First-principles data

FeSn2 (space group I4/mcm), +4.5% shear strain between [100] and [001] by PET-OMat-S (machine-learned potential) → ΔE vs. the undeformed cell 5.313 meV atom⁻¹, tangential stress 1.945 GPa
Ni2Ir7 (space group No. 162) by DFT (PBEsol) → average DOS within approximately ±0.2 eV of the Fermi level 1.240 states/eV per atom, arithmetic mean of the Voigt and Reuss shear moduli 190.5 GPa, Young's modulus (Voigt–Reuss–Hill average) 483.8 GPa, elastic constant C11 641.0 GPa, elastic constant C12 232.8 GPa, elastic constant C13 186.2 GPa
CrMn2GeS6 (space group No. 146) by GAM → average DOS within approximately ±0.2 eV of the Fermi level 0.372 states/eV per atom, spin polarisation in the vicinity of the Fermi level 24.96 %, largest on-site spin moment 3.994 Bohr magnetons
Sn2CdPbTe4 (space group No. 10) by DFT-LDA → computed electronic band gap 0.00 eV